formula, symmetry, system, functional, heat of formation [eV per atom]
ordered Hf₀.₅Ti₀.₅Pd₃, "P4/mmm, #123", superlattice period 1 + 1, PBEsol, -0.8
intermetallic SrEu₂Bi₂, "P3̄m1, #164", -, PET-OMat-S (machine-learned potential), -0.8
ordered Hf₀.₅Ti₀.₅Te₂, "C2/m, #12", -, r2SCAN+D3(BJ), -0.9
intermetallic Sr₂AgHgBi₂, "P3m1, #156", superlattice period 2 + 2, PET-MAD-S 1.6 (machine-learned potential), -0.7